{"formula": "triclinic Ga3Mo(NO2)4(NO3)16", "sg": "P1, #1", "xc": "r²SCAN+rVV10", "volume [Å³ per atom]": 12.3}